* amorphous InGaZnO4 (a-InGaZnO4), H atom (neighbours Ga at 1.59 Å (which has 3 O), Zn at 1.84 Å (4 O); nearest O at 2.50 and 2.75 Å) at an O vacancy holding one H (charge 0; as H on metal; the missing O was bonded to 1 In, 1 Ga and 1 Zn; nearest metals Ga at 1.8 Å, Zn at 2.1 Å, In at 2.5 Å, Zn at 2.7 Å and Zn at 3.2 Å): HSE06 on r²SCAN geometries (remark: not checked against measurements; a learned potential made the glass; it may ionize in a larger cell; this form is never the stable one in HSE06) ¹H isotropic hyperfine parameter a 11.6 MHz, ¹H A-tensor principal value (smallest by absolute value) 8.1 MHz, intermediate-magnitude principal value of the ¹H hyperfine tensor 8.9 MHz, ¹H HFCC (largest-magnitude principal component) 17.8 MHz